First-principles data

r2SCAN on HSE06 geometries predicts that interstitial Zr in baddeleyite (ZrO2) (charge +3, spin 1/2, about C1 symmetry, nucleus: O with 4 Zr at 2.04 to 2.33 Å, 4.31 Å from the atom with the most spin) (remark: in a test radical the isotropic part was over 25% off the all-electron value) has a ¹⁷O hyperfine coupling (A_xx + A_yy + A_zz)/3 of -3.10 MHz and an anisotropic part b of the ¹⁷O hyperfine interaction (A∥ = a_iso + 2b) of -3.43 MHz.
PBEsol ΔSCF on r2SCAN+rVV10 geometries predicts that a Hf atom (bonded to 4 O, and to O of the surface) of intact adsorbed Hf(OiPr)4 on α-cristobalite SiO2(101) with 4.9 single silanols per nm² (coverage 0.61 per nm²) (remark: its lab check passed, but had no case like this; its calibration, in a metal, may not carry over; at best metastable, as a reacted form is lower; less sure for a transition metal in a compound) has a binding energy E_b of the hafnium 4f7/2 level with respect to the vacuum level of the surface without adsorbates (calibrated to one measured line) of 20.98 eV.
PBEsol predicts that tetragonal (P42/nmc) Hf0.5Zr0.5O2 with Sm on 6.25% of the cation sites and compensating vacancies on 1.56% of the O sites (stress-free, one quasi-random Hf15Zr15Sm2O63 cell) (remark: not checked against measurements; the tetragonal cell is distorted, and is tetragonal only on average) has an ε_∞ (mean) of 5.30.
scalar-relativistic r2SCAN gives the C + Ar system (two neutral atoms in free space) (lowest state identified, spin-unrestricted SCF) a number of excess majority-spin electrons at a distance of 0.1 Å of 4, a number of excess majority-spin electrons at a distance of 0.125 Å of 2, a number of excess majority-spin electrons at a distance of 0.15 Å of 2, a number of excess majority-spin electrons at a distance of 0.2 Å of 0.00, a number of excess majority-spin electrons at a distance of 0.25 Å of 0.00 and a number of excess majority-spin electrons at a distance of 0.3 Å of 0.00.
r2SCAN+rVV10 gives a full inhibitor layer of chlorotrimethylsilane (bound by SiMe3Cl + H* → SiC3H9* + HCl) on amorphous HfO2 with 6.7 OH/nm² (1.19 nm² supercell, coverage of 2.5 molecules/nm²) (remark: one patch of a glass that a learned potential made) a slab E_HOMO (vacuum level = 0) of -5.54 eV and a lowest unoccupied state of the slab, referenced to vacuum of -1.17 eV.
r2SCAN on r2SCAN+rVV10 geometries gives a surface O atom (bonded to Ga, and to Si of the adsorbate; 0.1 Å above the adsorbate-free surface's top heavy atom) beside the adsorbed product of the step O-H* + SiMe3(NMe2) → O-SiMe3* + HNMe2 on GaN(0001), with OH on three in four of the top Ga atoms and H2O on the rest (coverage 0.95 per nm²) (remark: the slab has an unscreened polarization field; the surface is metastable, as it has a lower form; the product may have lower forms) a ground-state q_Bader(O) of -1.51 e and a QTAIM charge of O in the presence of the core hole, including the hole's charge of -0.87 e.
RPBE on r2SCAN geometries predicts that one impact of a neutral 5 eV H atom on Si(100)-(2×1), with one Br on each dimer atom (incident along the normal, aimed at a point 0.1 Å from the highest Si atom, on a line that passes 0.77 Å from Br 2.1 Å above the top and 0.10 Å from Si at the top, slab at 0 K) (remark: not checked against measurements; a longer run might end differently; one trajectory, not a mean) has a lasting energy change (of the relaxed slab holding the H and whatever left it, at rest, over the untouched slab and the free projectile) of -0.68 eV.
harmonic transition-state theory on r2SCAN+rVV10//rev-vdW-DF2 predicts that the reaction Mo(Cp)* → Mo(cyclo[CCHCHCHCH])* + H* on Mo/N-terminated β-Mo2N(001) (remark: the same calculation in rev-vdW-DF2 missed its lab check on barriers) has a log10 of the forward rate coefficient in s⁻¹ at 200 °C of 5.7, a log10 of the forward rate coefficient in s⁻¹ at 300 °C of 6.8, a log10 of the forward rate coefficient in s⁻¹ at 400 °C of 7.6 and a log₁₀(k_−1/s⁻¹), reverse step, per site with θ = 1 for each reacting adsorbate, T = 300 °C of 6.7.
a collision-limit estimate on CCSD(T)//PBE0-D3(BJ) predicts that the gas-phase reaction Zr(NEt2)(OMe)3 → Zr(NEt2)(OMe)2 + OMe (remark: not checked against measurements) has an upper bound on log10(k∞/s⁻¹) at 200 °C of -32.9, an upper bound on log10(k∞/s⁻¹) at 300 °C of -23.7 and an upper bound on log10(k∞/s⁻¹) at 400 °C of -17.3.
PBE0-D3(BJ)//ωB97X-D3(BJ) predicts that the reaction AsO2H(g) + e⁻ → AsO2⁻(g) + H(g) (remark: not checked against measurements) has a thermodynamic threshold energy at 0 K of -1.04 eV.
r2SCAN-D4//ωB97X-D3(BJ) predicts that the gas-phase ion-pair formation e⁻ + ZnCl2(SMe2) → ZnCl2⁻ + Me2S⁺ + e⁻ (remark: not checked against measurements) has a thermodynamic threshold energy at 0 K of 8.01 eV.
r2SCAN predicts that the NiSi2(111)/3C-SiC(111) coincidence interface (Si/Si termination) containing interstitial H (1 solute per 1.13 nm², 9:13 surface unit cell match, twist angle 13.9°, SiC strain 2.9% and 2.9%) (remark: not checked against measurements; an idealized interface, with no sites tried inside the SiC; the conductor would break within itself first; includes a transfer of charge that parted faces wouldn't have) has an energy to move a solute from an interstitial site in bulk NiSi2 to the SiC fracture surface (negative if bound) of -3.25 eV.